fluorinated ZnO(101̄0) surface of wurtzite, 11.9 F per nm², C atom (bonded to H, O and 2 C) of intact adsorbed iPrOH, adsorbed at an areal density of 0.75/nm² by r²SCAN on r²SCAN+rVV10 geometries (remark: the surface is metastable, as it has a lower form; a bond of the surface opens) => Bader charge on C in the ground state 0.48 e, C Bader charge (core-hole state, incl. hole charge) -0.58 e, gain in QTAIM electron population of the adsorbate due to the core hole (exaggerates the charge transfer) 0.12
amorphous In-Ga-Zn-O (In:Ga:Zn = 1:4:1), Ga atom (bonded to 5 O; 3.71 Å from the defect) at an O vacancy (charge 0; the missing O was bonded to 3 Ga; nearest metals Ga at 1.4 Å, Ga at 1.7 Å, Ga at 2.0 Å, Ga at 3.3 Å and Ga at 3.7 Å) by LAK on r²SCAN geometries (remark: such values missed their lab check; a learned potential made the glass; includes a lasting rearrangement of the glass) => gallium-71 quadrupolar coupling C_Q -18.1 MHz
gallium zinc oxide (amorphous, 5 Ga per 1 Zn), Ga atom (neighbours O at 1.86, 1.92, 1.92, 2.04 and 2.13 Å; nearest metal Ga at 3.01 Å; 4.83 Å from the defect) at an O vacancy with two H 2.3 and 2.4 Å away (charge +1; as H2; the missing O was bonded to 3 Ga; the metals nearest to the vacant site are Ga at 1.7 Å, Ga at 2.6 Å, Ga at 2.8 Å, Ga at 2.9 Å and Ga at 3.4 Å) by r2SCAN meta-GGA (remark: not checked against measurements; a learned potential made the glass; this method's Ga and In couplings were 30 to 70% too small in two measured radicals; the isotropic part lacks core polarization; this form is never the stable one in HSE06) => a_iso for ⁶⁹Ga 70.2 MHz, smallest-magnitude ⁶⁹Ga A-tensor principal value 68.1 MHz, gallium-69 principal hyperfine parameter A of intermediate magnitude 68.4 MHz, ⁶⁹Ga hyperfine principal value (largest in magnitude) 74.1 MHz
Mg at the Rh/β-Si₃N₄ coincidence phase boundary, (111) plane of Rh against (0001) plane of β-Si₃N₄, Γ = 1/1.56 atoms/nm², 25:3 interface supercell, twisted by 30°, Si₃N₄ lattice strained 2% and 2% by DFT (PBEsol) (remark: not checked against measurements; an idealized interface, with no sites tried inside the Si3N4) => energy change on moving the solute from a substitutional site in bulk Rh to the most stable segregation site -0.97 eV
hydroxylated α-Al2O3(1-102), with 4.1 terminal OH and 4.1 bridging OH per nm², band of the Si-O stretch of O bonded to Al and Si (mixed with the Al-O stretch of O bonded to Al and Si; one mode per cell) at the reacting site after the step O-H* + SiMe3(NMe2) → O-SiMe3* + HNMe2, 1.2 nm² cell by DFT (PBEsol) (remark: the product may have lower forms) => average length of the bonds undergoing the stretching vibration 1.654 Å
SiH3SiHSiH3 adsorbed on Si-terminated C54-TiSi2(111) precovered with 3.9 (Cp) per nm², lateral cell area: 1.82 nm² by rev-vdW-DF2 (remark: the layer rearranges into a higher form than its reference, and a lower one may exist; the layer has a lower arrangement that the search missed) => net atoms-in-molecules (AIM) charge of the adsorbate -0.75 e, adsorption-induced work function shift Δφ -0.04 eV, harmonic ν_max of the adsorbate 2217 cm-1
HfO₂(001) (monoclinic, clean surface), surface Hf atom (bonded to 4 O, and to N of the adsorbate; 0.8 Å below the adsorbate-free surface's top heavy atom) beside reacted SiMe3(NHSiMe3) (split into C3H10NSi (on Hf) and C3H9Si (on O)), adsorbed at an areal density of 0.95/nm² by r²SCAN+rVV10 (remark: the surface is metastable, as it has a lower form; other products may be lower) => distance from Hf to its nearest bonded O neighbour 1.91 Å, largest bonded Hf–O distance 2.13 Å, Hf(surface)-N(adsorbate) bond distance 2.21 Å
clean Ta(110), C atom (in C2H5Al; bonded to 3 H and Al) of reacted AlMe2Cl (split into C2H5Al (on Ta), H (on Ta) and Cl (on Ta)), adsorbed at an areal density of 0.81/nm² by r²SCAN ΔSCF on r²SCAN+rVV10 geometries (remark: not checked against measurements; other products may be lower; a charge-transfer final state, so the main line may lie higher) => vacuum-referenced C 1s BE shift (adsorbate-free substrate's work function added) from the vapor-phase Me2AlCl value for C with bonds to 3 H and Al -1.50 eV, final-state (screening) part of the C 1s shift (relative to C bonded to 3 H and Al in gaseous AlMe2Cl, after adding the adsorbate-free surface's work function) -2.00 eV
rocksalt MgO, nitrogen-gallium pair (N_O–Ga_Mg), charge -1, spin 1/2, about C4v symmetry, nucleus: O with 5 Mg at 2.02 to 2.11 Å and 1 Ga at 2.22 Å, 2.22 Å from the atom with the most spin, mean of 4 alike by DD-PBE0 on HSE06 geometries (remark: this charge is never the stable one) => ¹⁷O isotropic hyperfine coupling constant -104 MHz, axial component of the ¹⁷O hyperfine tensor, (A∥ − A_iso)/2 -9.20 MHz, ¹⁷O quadrupole coupling constant -0.48 MHz, net unpaired spin inside the atomic Voronoi polyhedron 0.066 electrons
(CH₃)₂NNH₂(a) → N(CH₃)₂(a) + NH₂(a) on Ir(111) precovered with 2.9 × 10¹⁴ CH₂CHCH₂/cm², lateral cell area: 1.03 nm² by rev-vdW-DF2 (remark: the layer rearranges into a higher form than its reference, and a lower one may exist) => stretched N–N distance of the dissociating bond in the transition state 1.82 Å, TS imaginary mode frequency with a frozen slab (absolute value) 338 cm-1, total net Bader charge of the adsorbed species in the TS geometry 0.09 e, ZPE correction to the forward barrier -0.07 eV
Al1 Ga3 P4 in P4̄3m, lead substituting for gallium (Pb_Ga), ordered alloy by r²SCAN with HSE06 band edges (remark: spin-orbit coupling matters here, and is left out; this method missed its lab check) => (1+/0) thermodynamic transition level above the valence band edge 1.59 eV, (1+/0) thermodynamic transition level below the conduction band edge 0.70 eV, (0/1-) thermodynamic transition level above the valence band edge 2.01 eV, (0/1-) thermodynamic transition level below the conduction band edge 0.27 eV
C1 W2 in P3̄1m, vanadium substituting for tungsten by RPBE on r²SCAN geometries (remark: not checked against measurements) => solution energy of V relative to bulk V and bulk W -1.03 eV
amorphous In-Ga-Zn-O (In:Ga:Zn = 2:1:2), Ga atom (neighbours O at 1.90, 1.91, 1.93, 1.94 and 2.04 Å; nearest metal Zn at 3.06 Å), melt-quench model no. 7, without defects by r²SCAN ΔSCF (remark: not checked against measurements; a learned potential made the glass) => gallium 2p core-level binding energy minus its mean value in the film without defects -0.39 eV
indium gallium oxide (amorphous, 1 In per 2 Ga), Ga atom (bonded to 5 O; 3.43 Å from the defect) at an O vacancy holding two H (charge 0; as two H on metals; the missing O was bonded to 1 In and 2 Ga; nearest metals Ga at 2.0 Å, Ga at 2.2 Å, In at 2.3 Å, Ga at 2.8 Å and Ga at 3.5 Å) by r2SCAN meta-GGA (remark: such values missed their lab check; a learned potential made the glass; the sign means little, as η is near 1) => gallium-71 quadrupolar coupling C_Q -22.3 MHz, electric field gradient asymmetry parameter 0.92
α-quartz GeO₂, yttrium substituting for germanium (Y_Ge), total magnetic moment 1 μB for q = 0 and 0 μB for q = -1 by DD-r²SCAN (remark: the same atoms are lower as another defect; one vibration describes it poorly; such barriers missed their lab check, and real ones can be far lower) => height of the crossing point above the initial-state minimum in the configuration coordinate diagram, electron capture at q = 0 2.10 eV, Marcus electron-capture barrier, q = 0 1.09 eV, Marcus-theory energy barrier to hole capture, initial charge -1 0.23 eV
4H-SiC, hydrogen-beryllium pair (Hᵢ–Be_Si), 4H polytype, charge -1, on the Si site with 4 C at 1.89 to 1.90 Å, atom: Be with 1 H at 1.57 Å and 3 C at 1.79 to 1.80 Å, part of the defect by r²SCAN ΔSCF (remark: such values missed their lab check, which had only other elements; functionals differ on Be's initial-state shifts) => Be 1s initial-state CLS vs. Be_Si (q = -2) 0.75 eV, core-hole screening contribution to the Be 1s binding-energy shift with respect to substitutional Be_Si with charge -2 0.22 eV
A-La₂O₃, interstitial oxygen (Oᵢ), total magnetic moment 0 μB for q = 0 and 1 μB for q = -1, metastable configuration at q = 0 by HSE06 hybrid DFT (remark: a lower electronic state was found; one charge is never the lowest (negative U); one vibration describes it poorly; from an extrapolated curve; such barriers missed their lab check, and real ones can be far lower) => height of the crossing point above the initial-state minimum in the configuration coordinate diagram, electron capture at q = 0 0.10 eV, Marcus electron-capture barrier, q = 0 0.02 eV
indium gallium oxide (amorphous, 1 In per 5 Ga), O atom (neighbours Ga at 1.88 Å (which has 3 O), Ga at 1.91 Å (5 O), In at 2.03 Å (6 O); 3.67 Å from the defect) at an O vacancy holding one H (charge -1; as H on metal; the missing O was bonded to 3 Ga; nearest metals Ga at 1.4 Å, Ga at 1.9 Å, Ga at 2.0 Å, Ga at 3.2 Å and Ga at 3.5 Å) by r2SCAN meta-GGA (remark: such values missed their lab check; a learned potential made the glass; metals trap two of the electrons, and in HSE06 such forms are almost never as stable as charge +1) => ¹⁷O quadrupole coupling constant (C_Q) 4.87 MHz, electric field gradient asymmetry parameter 0.77
parallel bilayer of GaSe-type GaTe in AbbA BccB stacking, stacking notation starts at the bottom, capitals mark anions by HSE06 on r²SCAN+rVV10 geometries (remark: not checked against measurements) => atom-averaged electrostatic potential of the upper layer minus that of the lower layer -38.1 mV
Nb1 Si2 in P6₂22, vacancy-assisted palladium migration, Nb-site substitutional–vacancy pair, vacancy also on the Nb site by optB86b-vdW on r²SCAN geometries (remark: the same calculation in r2SCAN missed its lab check; an upper bound) => diffusion activation energy at constant vacancy concentration 4.39 eV
amorphous In-Ga-Zn-O (In:Ga:Zn = 1:2:1), Ga atom (bonded to 5 O; 2.44 Å from the defect) at an O vacancy (charge +2; the missing O was bonded to 1 In and 2 Ga; nearest metals In at 2.4 Å, Ga at 2.4 Å, Zn at 2.7 Å, Zn at 2.8 Å and Zn at 3.0 Å) by r2SCAN meta-GGA (remark: such values missed their lab check; a learned potential made the glass) => gallium-71 quadrupolar coupling C_Q -37.3 MHz, electric field gradient asymmetry parameter 0.39
(2×2) adatom and rest-atom reconstruction of bare Si(111), C atom (in C2H4O2; bonded to 3 H and C) of reacted acetic acid (inserted into a surface Si-Si bond), adsorbed at an areal density of 0.65/nm² by r²SCAN ΔSCF on r²SCAN+rVV10 geometries (remark: the real surface's full reconstruction is left out; other products may be lower) => binding energy Eb of the carbon 1s level with respect to the vacuum level of the surface without adsorbates (calibrated to one measured line) 288.98 eV
zinc-blende GaP in F-43m, Si on Ga's site next to a vacancy of P, charge -1, spin 1/2, about C1 symmetry, nucleus: Ga with 3 P at 2.39 to 2.41 Å, with the most spin by HSE06 hybrid DFT (remark: a lower, rearranged state exists; the isotropic part lacks core polarization) => principal value of A(⁶⁹Ga) closest to zero 2270 MHz, gallium-69 hyperfine parameter along the principal axis of second-strongest coupling 2272 MHz, largest-magnitude principal value of the ⁶⁹Ga hyperfine tensor 2487 MHz
rearranged form of amorphous SiO2 with F, one impact of a neutral 50 eV Ar atom, incident along the normal, on a line that passes 0.81 Å from F at the top and 1.47 Å from Si 1.3 Å below the top, slab at 0 K, depths below the host's highest atom, negative above it by r²SCAN molecular dynamics (remark: the total energy wasn't well conserved; one trajectory, not a mean; a learned potential made the glass) => potential energy change at 0.8 fs 0.00 eV, potential energy change at 5 fs 0.14 eV, potential energy change at 9.2 fs 1.73 eV, potential energy change at 13.6 fs 9.86 eV, potential energy change at 16.6 fs 13.89 eV, potential energy change at 18.9 fs 12.31 eV
amorphous-phase Ga₂O₃, O atom (neighbours Ga at 1.82 Å (which has 5 O), Ga at 1.82 Å (4 O), Ga at 1.93 Å (5 O)), pristine structure from quench run 7, 1 eV line broadening, absolute energy scale set by the measured peak of ZnO by r²SCAN with half a core hole (remark: such values missed their lab check; a learned potential made the glass) => E_onset (O K-edge, σ = 0.25 Mb) 533.36 eV, O K-edge XAS intensity-weighted average energy (IWAE, 528–548 eV) 539.74 eV, position of the 1st of 3 absorption peaks at the O K edge 535.4 eV, position of the 2nd of 3 oxygen K-edge absorption peaks 538.4 eV, energy position of peak 3 of 3 in the O K-edge absorption spectrum 540.8 eV
reaction Rh(CH2CHCHCH2)(Cp)* → Rh(CH2CHCCH2)(Cp)* + H* on Rh(111) precovered with 1.9 (Cp) per nm², lateral cell area: 1.57 nm² by rev-vdW-DF2 (remark: this method missed its lab check on clean surfaces' barriers; DFT didn't follow the whole path) => transition-state energy relative to the gas-phase reactant -0.93 eV
the reactant complex of the gas-phase protolysis PtF6 + HI → PtF5I + HF, triplet by r²SCAN-D4//ωB97X-D3(BJ) (remark: not checked against measurements; strong spin-orbit coupling is left out) => relative enthalpy at 298 K (vs. separated reactants) -70.4 kJ/mol
N3 Nb4 in I4/mmm, vacancy-assisted palladium migration, Nb sublattice, paired with V_Nb, rich limits at the elemental references or the onset of spontaneous vacancy formation, other compounds not considered by optB86b-vdW on r²SCAN geometries (remark: the same calculation in r2SCAN missed its lab check; diffusion in real samples may be far faster) => Nb-rich activation energy for diffusion via equilibrium vacancies 5.11 eV, N-rich activation energy for diffusion via equilibrium vacancies 3.10 eV
Nb_Ga-doped α-Ga₂O₃ (R-3c) at 3.12% Ga-site occupancy (1.3×10^21 cm^-3), periodic dopants in charge state q = 0, undoped lattice parameters from r2SCAN, w/o SOC by TASK on r²SCAN geometries (remark: not checked against measurements) => calculated band center of the majority-spin Nb d states within the gap relative to E_VBM 4.48 eV, calculated majority-spin in-gap Nb d level, bottom relative to E_VBM 4.47 eV, calculated top of the majority-spin-channel Nb d defect band in the gap, referenced to the VBM 4.49 eV, filling of the majority-spin Nb d level in the gap 100 %, Nb weight of the majority-spin Nb d level in the band gap 80 %
W substituting for Co at the coincidence interface of Si-terminated CoSi₂(111) with N-terminated WC-type TaN(0001), Γ = 1/0.86 atoms/nm², 7:12 interface supercell, twisted by 10.9°, TaN lattice strained -2.2% and -2.2% by RPBE (remark: not checked against measurements; an idealized interface, with no sites tried inside the TaN; a lower structure may exist; the clean interface may be only metastable) => segregation energy from its most stable form, off the lattice sites beside an empty Co site, in bulk CoSi2 (negative if bound) (most stable site) -2.48 eV
β-Si3N4(0001) with 6.0 F and 6.0 NH per nm², one impact of a neutral 25 eV Ar atom, incident along the normal, on a line that passes 0.15 Å from H 0.7 Å above the top and 0.52 Å from N 0.2 Å below the top, slab at 0 K by r2SCAN meta-GGA (remark: not checked against measurements; the slab is thin for this impact; one trajectory, not a mean) => net energy change of the relaxed slab plus any departed species at rest, relative to the pristine slab and the free projectile 2.10 eV
Zn-substituted GaP (F-43m, 1.56% Zn occupancy on the Ga site, 3.9×10²⁰ cm⁻³), periodic dopants in charge state q = 0, undoped lattice parameters from r2SCAN, w/o SOC by LAK on r²SCAN geometries (remark: not checked against measurements) => host-core-aligned shift of the valence band maximum (VBM) with doping 0.063 eV, valence-band-edge spectral weight after doping 95 %, fraction of the valence band edge state on zinc 1.9 %, EC(doped) − EC(undoped) with the host cores aligned 0.032 eV, CBM spectral weight 99 %, zinc character of the conduction band edge 0.3 %